DFT results

Ar–Sn pair (neutral atoms, isolated), lowest state identified, spin-unrestricted SCF | scalar-relativistic r2SCAN | expectation value of S² at a separation of 0.25 Å 0.00 | expectation value of S² at a separation of 0.3 Å 0.00 | expectation value of S² at a separation of 0.35 Å 0.00 | expectation value of S² at a separation of 0.4 Å 0.00 | expectation value of S² at a separation of 0.45 Å 2.01 | expectation value of S² at a separation of 0.5 Å 6.01